Simulation summary

| compound | method | result |
|---|---|---|
| Σ5(310) grain boundary in Cu with O for its roomy atom and S for its tight atom | PET-MAD (a learned potential) | segregation energy per defect -1.11 eV; excess volume 1.37 Å |
| Σ19(331) boundary in copper with the atom at its large-volume site removed | PET-MAD (a learned potential) | segregation energy per defect -1.19 eV; excess volume 0.263 Å |
| Ru (10-13) grain boundary with C at interstitial site 1 and O at interstitial site 2 | r²SCAN | segregation energy per defect -0.847 eV; boundary energy -0.424 J/m²; excess volume 0.726 Å |
| a (10-13) grain boundary in Ru with S for its roomy atom and O for its tight atom | PET-MAD (a learned potential) | segregation energy per defect -0.555 eV; boundary energy -0.176 J/m²; excess volume 1.16 Å |
| a Σ3(111) grain boundary in W with C in hole 1 | r²SCAN | segregation energy per defect -2.68 eV; boundary energy 0.15 J/m²; excess volume 0.428 Å; specific resistance 1.865 fΩ m² |
| Σ = 19 (116) boundary in copper modeled in a cell 2 times the base size with carbon occupying interstices 1 and 3 and substituting for the large-volume boundary atom | PET-MAD (a learned potential) | segregation energy per defect -0.594 eV; excess volume 0.513 Å |
| a Σ5(310) grain boundary in Co with its tight atom taken out | PET-MAD (a learned potential) | segregation energy per defect -1.49 eV; boundary energy 1.76 J/m²; excess volume 0.0725 Å |
| Σ11(113) Rh grain boundary with P segregated to interstitial site 1 | r2SCAN (relaxing) | segregation energy per defect -0.971 eV; boundary energy -0.808 J/m²; excess volume 0.918 Å; specific resistance 0.5141 fΩ m² |
| Σ17(410) grain boundary in Mo with O in hole 1 and O in hole 2 and O for its roomy atom | PET-MAD (a learned potential) | segregation energy per defect -2.32 eV; excess volume 0.970 Å |
| a Σ11(113) grain boundary in Ir with Si for its tight atom, in a 3-fold cell | PET-MAD (a learned potential) | segregation energy per defect 0.127 eV; excess volume 0.483 Å |
| Σ5(310) cobalt grain boundary with silicon occupying interstitial position 1 | r2SCAN | segregation energy per defect -0.535 eV; boundary energy 0.999 J/m² |
| Ru grain boundary on (10-14) with its tightly packed Ru atom replaced by C | PET-MAD (a learned potential) | segregation energy per defect -0.782 eV; boundary energy 1.09 J/m²; excess volume 0.338 Å |